MnTi4Zr (space group C2/m); r²SCAN+rVV10; energy of formation 0.0 eV/atom
ordered Hg0.75Zn0.25Te (space group Pc); PET-MAD-S 1.6+D3(BJ) (machine-learned potential); energy of formation -0.3 eV/atom